| formula | space group | system | functional | remark | result |
|---|---|---|---|---|---|
| β-Ga2O3 | C2/m | vacancy of O next to a vacancy of O | DFT-HSE06 | v_O–v_O(+4) is lower with its parts further apart | net spin moment at charge +4 0 Bohr magnetons |
| rhombohedral lanthanum aluminate | - | Ca-Ca pair ($\mathrm{Ca_{La}}$–$\mathrm{Ca_{La}}$) | DFT-HSE06 | the host may rearrange around Ca_La–Ca_La(+1); a lower state of Ca_La–Ca_La(+1) may be missing | net spin moment at charge +1 1 Bohr magnetons |
| α-quartz SiO2 | P3221 | N on O's site next to a vacancy of O | DFT-HSE06 | N_O–v_O(+1) is lower with its parts further apart | net spin moment at charge +1 0 Bohr magnetons |
| GaAs (gallium arsenide) | - | Se-Ga pair ($\mathrm{Se_{As}}$–$\mathrm{Ga_{As}}$) | DFT-HSE06 | another spin is within 0.1 eV | net spin moment at charge +1 2 Bohr magnetons |
| C | Fd-3m | As on C's site next to Ge on C's site | DFT-HSE06 | - | net spin moment at charge +1 0 Bohr magnetons |
| alpha-quartz germanium dioxide | - | H-Al pair ($\mathrm{H_{i}}$–$\mathrm{Al_{Ge}}$) | DFT-HSE06 | - | net spin moment at charge +1 1 Bohr magnetons; net spin moment at charge 0 0 Bohr magnetons |